Computed values

GaInAuCa in C2/m, P = 4.5 GPa by PET-OMat-S (machine-learned potential) → volume 21.0 Å³ per atom
YAgAu2 in I4/mmm by MACE-MPA-0 (machine-learned potential) → B0 84 GPa
Nb2ZrYGe2 in P4mm by HSEsol → computed energy gap 0.00 eV
InBSb2 in P-4m2 by PBEsol → lowest optical-branch frequency at the BZ center (negative for an imaginary mode) 38.50 cm^-1
Ga2SrSe2Te2 in Cccm by PBEsol → computed minimum direct band gap 1.036 eV
OsMnSi4 in P4/mmm by r2SCAN → N(E) within ~0.2 eV of EF 0.368 states/eV per atom
Rh10SnPb in C2/m by BLYP → volume 16.4 Å³ per atom
Ga5IrTi in P4/mmm by PET-OMat-S (machine-learned potential) → stiffness matrix element C44 41.36 GPa, Poisson's ratio from the Hill-averaged bulk and shear moduli 0.338, longitudinal acoustic velocity (polycrystalline average) 4.291 km/s, aggregate shear-wave velocity VS 2.125 km/s, Debye temperature from elastic wave velocities 277.7 K